{"compound": "ordered MgS0.25Se0.25Te0.5", "space_group": "P1, #1", "method": "PET-OMAD-S (machine-learned potential)", "S-wave velocity of the polycrystalline material [km/s]": 1.946, "Θ_D (elastic) [K]": 213.5}
{"compound": "IrPdNi2Si4", "space_group": "Pm, #6", "method": "PBEsol", "volumetric mass density [g cm⁻³]": 8.309, "average nearest-neighbor distance ⟨d_NN⟩ [Å]": 2.339, "unit cell dimension a [Å]": 5.324, "lattice parameter b [Å]": 3.390, "c-axis lattice parameter [Å]": 5.850, "β angle of the conventional unit cell [deg]": 90.30}
{"compound": "Ga5AlN6", "space_group": "R3", "method": "LDA", "m_h* (harmonic average over directions) [mₑ]": 0.472}
{"compound": "InB5N6", "space_group": "P-6m2, #187", "method": "LDA", "remark": "doubtful: it includes the strain energy of another functional's geometry", "formation energy per atom [eV/atom]": 0.21}
{"compound": "Si5C3Ge2", "space_group": "Imm2", "system": "+2% uniaxial strain along [001]", "method": "PBE", "maximum distance from C to its first-shell neighbors [Å]": 1.942, "average strain perpendicular to the loading direction [%]": -0.495}
{"compound": "Ta5NbC6", "space_group": "C2/m, #12", "method": "r2SCAN", "unit cell dimension a [Å]": 10.48, "lattice parameter b [Å]": 3.165, "c-axis lattice parameter [Å]": 8.921, "volumetric mass density [g cm⁻³]": 13.26, "average nearest-neighbor distance ⟨d_NN⟩ [Å]": 2.223, "β angle of the conventional unit cell [deg]": 115.1}
{"compound": "Ti4CP", "space_group": "I-4m2, #119", "method": "SevenNet-l3i5 (machine-learned potential)", "frequency of the lowest Γ-point optical mode (negative values denote imaginary frequencies) [cm-1]": 113.4}
{"compound": "Ga7PAs5Sb", "space_group": "R3m, #160", "method": "PET-OMAD-S (machine-learned potential)", "remark": "without LO-TO splitting", "top zone-centre optical mode [cm-1]": 350}
{"compound": "SnSi7C8", "space_group": "P3m1", "method": "HSE06@PBE", "calculated E_gap [eV]": 1.71}
{"compound": "Mg2CoAlO5", "space_group": "Ima2, #46", "method": "PBE+U", "unit cell dimension a [Å]": 13.22, "lattice parameter b [Å]": 5.201, "c-axis lattice parameter [Å]": 5.141}
{"compound": "MoSSe", "system": "two-dimensional (2D) nanosheet", "method": "PW91", "remark": "without LO-TO splitting", "top zone-centre optical mode [cm-1]": 369}
{"compound": "ordered Hf0.5Zr0.5O2", "space_group": "Pc, #7", "system": "+0.5% biaxial strain parallel to (010)", "method": "PBEsol", "strain energy [meV atom⁻¹]": 0.457, "avg. in-plane stress (+ = tension) [GPa]": 1.267}
{"compound": "Cs5RbBr6", "space_group": "P2/m", "method": "PBE", "atomic volume [A^3/atom]": 41.5}
{"compound": "Li3SbTe4", "space_group": "Fmm2", "method": "PBE", "unit cell dimension a [Å]": 9.261, "lattice parameter b [Å]": 9.267, "c-axis lattice parameter [Å]": 12.22, "volumetric mass density [g cm⁻³]": 4.134, "average nearest-neighbor distance ⟨d_NN⟩ [Å]": 2.751}
{"compound": "La2Ag4ZnGa", "space_group": "R-3m, #166", "method": "LDA", "volumetric mass density [g cm⁻³]": 8.493, "average nearest-neighbor distance ⟨d_NN⟩ [Å]": 2.749, "unit cell dimension a [Å]": 5.004, "c-axis lattice parameter [Å]": 22.84, "mean bond length between the Zn site and its 14 nearest neighbours [Å]": 3.197}
{"compound": "Cs2PNO6", "space_group": "Pm, #6", "method": "WC", "average electron effective mass [mₑ]": 1.11}
{"compound": "CdI2", "system": "two-dimensional (2D) nanosheet", "method": "LDA", "mean 2D Young's modulus [N/m]": 26.17}
{"compound": "GaAl5As6", "space_group": "Pmm2, #25", "system": "-3% biaxial strain parallel to (001)", "method": "PBE+D4", "m_h* (harmonic average over directions) [mₑ]": 0.321}
{"compound": "ThSn", "space_group": "Pm-3m, #221", "method": "PBEsol", "atomic volume [A^3/atom]": 28.0}
{"compound": "SiPb", "space_group": "P63/mmc", "method": "revPBE", "calculated E_gap [eV]": 0.00}
{"compound": "ordered Sc0.25Ga0.5Al0.25N", "space_group": "P-42m, #111", "method": "LDA", "relative permittivity ε_r (electronic contribution, averaged over directions)": 5.985}
{"compound": "Li2PbSi", "space_group": "P6_3/mmc, #194", "method": "PBEsol", "remark": "without LO-TO splitting", "top zone-centre optical mode [cm-1]": 352}
{"compound": "AuNi3Sn4", "space_group": "Pmma, #51", "method": "r²SCAN+rVV10", "remark": "doubtful: it includes the strain energy of another functional's geometry", "formation energy per atom [eV/atom]": -0.21}
{"compound": "AgIn", "space_group": "P-3m1", "system": "+2% biaxial strain in the (0001) plane", "method": "PBEsol", "atomic volume [A^3/atom]": 21.0}
{"compound": "Fe6PtNi", "space_group": "P4/mmm, #123", "system": "(001)-plane biaxial strain: +2%, cell clamped out of plane", "method": "PBEsol", "calculated E_gap [eV]": 0.00}
{"compound": "KScSn2O6", "space_group": "Amm2, #38", "method": "PBEsol", "m_h* (harmonic average over directions) [mₑ]": 1.562}
{"compound": "ordered Sn0.5Ge0.5O", "space_group": "P4/nmm, #129", "method": "LDA", "atomic volume [A^3/atom]": 15.2}
{"compound": "ordered Cd0.5Hg0.5CuS2", "space_group": "P3m1, #156", "method": "PET-OMat-S (machine-learned potential)", "remark": "without LO-TO splitting", "top zone-centre optical mode [cm-1]": 303}
{"compound": "LaYSc2O6", "space_group": "Cm, #8", "system": "ε_[100] = +1.5%, uniaxial", "method": "TPSS", "calculated E_gap [eV]": 3.49}
{"compound": "LaTiAl4", "space_group": "P6/mmm, #191", "system": "ε_[11-20] = +4.5%, uniaxial", "method": "PBEsol", "density of states N(E) averaged over approximately E_F ± 0.2 eV [states/eV per atom]": 0.680, "strain energy [meV atom⁻¹]": 16.31, "uniaxial stress (tension positive) [GPa]": 5.753}
{"compound": "YNbCS", "space_group": "R3m, #160", "system": "P = 6 GPa", "method": "r2SCAN", "density of states N(E) averaged over approximately E_F ± 0.2 eV [states/eV per atom]": 0.244, "⟨v_F⟩ [10⁵ m/s]": 3.428}
{"compound": "CsScF4", "space_group": "I-4m2", "system": "on the lattice of CsGaF4", "method": "SevenNet-l3i5 (machine-learned potential)", "shear modulus (VRH average) [GPa]": 6.20, "VRH Young's modulus [GPa]": 16.41, "elastic constant C11 [GPa]": 27.43, "elastic constant C12 [GPa]": 11.60, "elastic constant C13 [GPa]": 10.58, "elastic constant C33 [GPa]": 20.70}